| Formula | Space group | System | Theory | Remark | Result |
|---|---|---|---|---|---|
| Sr3HfV2O9 | P-3m1 | Fe substitutional on vanadium (Fe_V), 1 in 4 | BLYP | - | density of states within about 0.4 eV of the Fermi energy 0.200 states/eV per atom; near-EF spin polarization 5.18 %; net spin magnetic moment per cell 6.199 μB; largest atomic spin magnetic moment 3.861 μB |
| TiSn3NbS10 | P3m1 | neutral S monovacancy (VS) (site 8 of 10), 45-atom cell | HSEsol | - | density of states within about 0.4 eV of the Fermi energy 0.246 states/eV per atom |
| LaYbO3 | Pnma | (100) surface, 12.0 Å film | PBEsol | - | density of states within about 0.2 eV of the Fermi energy 2.523 states/eV per atom |
| YSc3GeBiTe2 | Pm | - | PBEsol | - | longitudinal sound velocity vl (polycrystalline) 4.378 km/s; transverse elastic wave velocity in the polycrystal 2.509 km/s; Debye temperature derived from elastic moduli 283.8 K |
| Ti3Ga (100) | Pmmn | 4.6 Å film | MS-B86bl | - | density of states within about 0.2 eV of the Fermi energy 1.629 states/eV per atom |
| CdZn5S4Te2 | P3m1 | neutral S monovacancy (VS) (site 2 of 4), 36-atom cell, from the pure elements | HSE06 | doubtful: it includes the strain energy of another functional's geometry | defect formation energy 3.78 eV |
| Nb3SiN (110) | Cmcm | 6.3 Å film | optB88-vdW | - | work function Φ 4.03 eV |
| InAu2Sb (11-20) | R-3m | 10.4 Å film | vdW-DF3-opt2 | doubtful: it includes the strain energy of another functional's geometry | surface energy 0.76 J/m² |
| Ca2PdZn7 | C222 | Y substitutional on Ca (YCa), 1 in 6 | PBEsol | doubtful | density of states within about 0.4 eV of the Fermi energy 0.420 states/eV per atom |
| Ruddlesden-Popper strontium orthotitanate | - | Se substitutional on O (SeO) (next to 2 Ti), 1 in 20 | r²SCAN | - | substitutional energy 6.29 eV |
| AgAuInAlTe4 | C2 | - | LC-ωPBE | - | volume per atom 30.6 Å3/atom |
| Hf3Si3N8 | C2 | - | LDA | - | calculated max. energy gap near EF 1.770 eV; calculated energy gap between occupied and unoccupied states 1.770 eV |